Simulation summary

- SnCuAgSc (F-43m, no. 216): r2SCAN+rVV10 theoretical energy gap 0.0 eV
- CuAu-ordered AlCuSe2, +1.6% strain along [110], no Poisson relaxation: GW (G0W0 from HSE06) theoretical energy gap 2.3 eV; vs experimental value: unstrained AlCuSe2 (I-42d): band gap = 2.6 eV